Compound  Space group  Case  Functional  Valence band maximum below the vacuum level [eV]
Ge₂PbSn  P3m1  (11-20)-oriented surface, 8.9 Å thick  DFT (PBE)  4.42